monoclinic ordered W0.5Mo0.5Si2 (P2), -1.5% biaxial strain parallel to (001) by revPBE -> calculated band gap 0.0 eV